{"formula": "a-Ta2O5 slab with 4.7 surface OH per nm²", "case": "reaction HfCp(NMe2)3 → Hf(C5H5)(NMe2)2* + NMe2* (HfCp(NMe2)3 = (cyclopentadienyl)tris(dimethylamido)hafnium), supercell area of 1.27 nm²", "xc": "r2SCAN+rVV10", "remark": "one patch of a glass that a learned potential made; the slab has a lower form", "Hf-O distance at the transition state (a bond that the reaction forms) [Å]": 2.10, "N-Ta distance at the transition state (a bond that the reaction forms) [Å]": 2.02, "Hf-N distance at the transition state (a bond that the reaction breaks) [Å]": 3.03, "lower bound on the transition state's imaginary frequency [cm-1]": 55}
{"formula": "a-HfO2 slab with 6.7 surface OH per nm²", "case": "reaction HfCp(OMe)3 → Hf(C5H5)(OMe)2* + OMe* (HfCp(OMe)3 = (cyclopentadienyl)trimethoxohafnium), supercell area of 1.19 nm²", "xc": "r2SCAN+rVV10", "remark": "one patch of a glass that a learned potential made", "Hf-O distance at the transition state (a bond that the reaction forms, shorter of two) [Å]": 2.06, "Hf-O distance at the transition state (a bond that the reaction forms, longer of two) [Å]": 2.25, "Hf-O distance at the transition state (a bond that the reaction breaks) [Å]": 3.13, "lower bound on the transition state's imaginary frequency [cm-1]": 65}
{"formula": "a-Al2O3 slab with 7.2 surface OH per nm²", "case": "reaction Hf(NEtMe)4 → Hf(NEtMe)3* + NEtMe* (Hf(NEtMe)4 = tetrakis(ethylmethylamido)hafnium), supercell area of 2.22 nm²", "xc": "r2SCAN+rVV10", "remark": "one patch of a glass that a learned potential made; the slab has a lower form", "Hf-O distance at the transition state (a bond that the reaction forms) [Å]": 2.17, "N-Al distance at the transition state (a bond that the reaction forms) [Å]": 1.83, "Hf-N distance at the transition state (a bond that the reaction breaks) [Å]": 3.16, "lower bound on the transition state's imaginary frequency [cm-1]": 70}
{"formula": "a-WO3 surface (4.1 OH nm⁻²) representing the native oxide of tungsten", "case": "reaction HfCp(NMe2)3 → Hf(C5H5)(NMe2)2* + NMe2* (HfCp(NMe2)3 = (cyclopentadienyl)tris(dimethylamido)hafnium), supercell area of 1.46 nm²", "xc": "r2SCAN+rVV10", "remark": "one patch of a glass that a learned potential made", "Hf-O distance at the transition state (a bond that the reaction forms) [Å]": 2.09, "N-W distance at the transition state (a bond that the reaction forms) [Å]": 2.09, "Hf-N distance at the transition state (a bond that the reaction breaks) [Å]": 2.75, "lower bound on the transition state's imaginary frequency [cm-1]": 61}